Computed values

ωB97M-V/SMD//B3LYP-D4 predicts that the Ge–Si oxidation reaction between HO2⁻ and the Ge(SiH3)F2–SiH3 molecular cluster model of SiGe in aqueous solution (3 additional explicit water molecules, 1 M etchant, stepwise oxidation) (remark: this method missed its lab check) has an electronic energy of the first intermediate relative to the separated reactants (adduct) of -56.0 kJ/mol, an electronic energy of the second transition state relative to the separated reactants (Si-O forms and Ge-O breaks) of -50.6 kJ/mol, an electronic energy of the second intermediate relative to the separated reactants (with the bond whole) of -65.2 kJ/mol, an electronic energy of the third intermediate relative to the separated reactants (with the bond broken and nothing in its place) of -118.7 kJ/mol and an electronic energy of the fourth transition state relative to the separated reactants (Ge-O forms and O-O breaks) of -62.7 kJ/mol.

ωB97M-V/C-PCM//B3LYP-D4 predicts that the aqueous cleavage of the Si-Cl bond of Si(OSiH3)3-Cl (a cluster model of SiO2 with leftover Cl) by F⁻ (associative pathway, 3 additional explicit waters, etchant concentration 1 mol/L) (remark: this method missed its lab check) has a Gibbs energy barrier at 25 °C (largest rise from the reactants or any minimum reached first) of 34.5 kJ/mol and a log10 of the Eyring rate per bond in s⁻¹ (25 °C, 1 mol/L of etchant) of 6.7.

PBEsol on r2SCAN geometries gives one impact of a neutral 25 eV Ar atom on bare Si0.5Ge0.5(100), with buckled dimers (p(2×2)) (incident along the normal, aimed at a point 0.1 Å from the middle of the widest gap between the top atoms, on a line that passes 0.51 Å from Ge 2.9 Å below the top and 1.52 Å from Ge 4.3 Å below the top, slab at 0 K) (remark: not checked against measurements; one trajectory, not a mean; too near zero to tell its sign) a lasting energy change (of the relaxed slab and whatever left it, at rest, over the untouched slab and the free projectile) of 0.02 eV.

HSE06 predicts that Cd on In's site in bixbyite In2O3 in Ia-3 (charge +1, spin 1, on the In site with 6 O at a mean 2.19 Å, about C2 symmetry, nucleus: In with 6 O at 2.12 to 2.29 Å, 2.29 Å from the atom with the most spin, mean of 2 alike) (remark: a lower, rearranged state exists; the isotropic part lacks core polarization) has an isotropic ¹¹⁵In hyperfine coupling a of -30.1 MHz and an axial ¹¹⁵In hyperfine coupling b (A∥ = a + 2b) of -0.81 MHz.

r2SCAN+rVV10 predicts that the etch step (*Si)(*SiH)Si(OH)2 + HF(g) → (*Si)SiF(OH)2 + *SiH2 (HF breaking the Si-Si chain bond; once the site has reacted with 1 H2O) on H/Si(110) at a coverage of one H on every top-layer Si atom (cell area 1.25 nm²) has a change in the cell's outward dipole (at the transition state, from the surface before the step) of -0.09 e Å, a Hirshfeld charge of the reacting F atom (at the transition state) of -0.14 e, a Hirshfeld charge of the reacting H atom (at the transition state) of 0.05 e and a change in the cell's outward dipole (with the products adsorbed, from the surface before the step) of 0.09 e Å.

DD-r2SCAN gives B on Si's site next to F on O's site in Si2N2O in Cmc21 (in its lowest form at each charge) (remark: not checked against measurements) a relaxation volume (charge 0) of -2.7 Å³, a slope of the formation energy with tensile biaxial strain in the (001) plane (charge 0) of -31 meV/% and a slope of the formation energy with tensile strain under uniaxial stress along [100] (charge 0) of -62 meV/%.

r2SCAN predicts that an O atom (bonded to 2 In and 1 Ga; 2.69 Å from the defect) at interstitial H (charge -1; as a hydroxyl; nearest metals Ga at 2.4 Å, Ga at 2.5 Å, In at 2.6 Å, Ga at 2.7 Å and In at 2.9 Å) in non-crystalline In–Ga–Zn oxide with [In]:[Ga]:[Zn] = 2:3:1 (remark: not checked against measurements; a learned potential made the glass; it may ionize in a larger cell; metals trap two of the electrons, and in HSE06 such forms are almost never as stable as charge +1; without the cell's charged background, about 0.2 eV higher per unit of positive charge; with the core hole its sign may differ) has an initial-state O 1s binding-energy shift (relative to its element's mean in the defect-free film) of -0.13 eV and an initial-state O 1s binding-energy shift (relative to the same atom without the defect) of -0.15 eV.

r2SCAN predicts that a Zn atom (bonded to 5 O at 1.97 to 2.23 Å) in amorphous oxide of Ga and Zn in the atomic ratio 5:1 (defect-free quenched configuration #3) (remark: such values missed their lab check; a learned potential made the glass) has a quadrupole coupling C_Q of ⁶⁷Zn of -11.1 MHz and a field-gradient asymmetry η of 0.88.

r2SCAN gives a Zn atom (bonded to 4 O; 3.93 Å from the defect) at an O vacancy (charge 0; the missing O was bonded to 2 In and 2 Zn; nearest metals Zn at 1.6 Å, Zn at 1.8 Å, In at 1.8 Å, In at 2.5 Å and Zn at 3.7 Å) in non-crystalline In–Ga–Zn oxide with [In]:[Ga]:[Zn] = 3:1:1 (remark: such values missed their lab check; a learned potential made the glass) a quadrupole coupling C_Q of ⁶⁷Zn of 18.4 MHz and a field-gradient asymmetry η of 0.56.

RPBE//r2SCAN+rVV10 predicts that the reaction 1/2 O2(g) → O(surface) on O/Ag(111) with 4.6 O atoms nm⁻² adsorbed on the originally clean surface (0.86 nm² supercell) (remark: r2SCAN+rVV10 missed its lab check; a rebuilt layer, which a real surface needn't reach) has a mean reaction energy (from zero up to this coverage) of -0.07 eV and a mean reaction energy (from 3.5 per nm² up to this coverage) of -0.20 eV.

r2SCAN on HSE06 geometries gives a tin substitutional complexed with hydrogen in an interstitial position in diamond-cubic Ge in Fd-3m (at the measured lattice, charge 0, spin 1/2, about C3v symmetry, nucleus: Ge with 4 Ge at 2.44 to 2.45 Å and 1 H at 2.77 Å, 3.97 Å from the atom with the most spin, mean of 3 alike) (remark: this charge is never the stable one; sensitive to the k-mesh; the isotropic part lacks core polarization) an isotropic ⁷³Ge hyperfine coupling a of -24.1 MHz and an axial ⁷³Ge hyperfine coupling b (A∥ = a + 2b) of -2.59 MHz.

r2SCAN predicts that a vacant sulfur site complexed with hydrogen in an interstitial position in sphalerite (ZnS) (in the q = -1 charge state) (remark: the vacancy's electrons may be shared out unevenly) has a Bader charge of Zn (mean over 2 atoms 1.9 Å from the defect's centre) of 0.92 e, a Bader charge of Zn (mean over 2 atoms 2.4 Å from the defect's centre) of 0.52 e, a Bader charge of S (mean over 3 atoms 3.4 Å from the defect's centre) of -0.94 e, a Bader charge of S (one atom 3.5 Å from the defect's centre) of -0.94 e, a Bader charge of S (mean over 2 atoms 3.6 Å from the defect's centre) of -0.94 e and a Bader charge of S (mean over 2 atoms 3.7 Å from the defect's centre) of -0.94 e.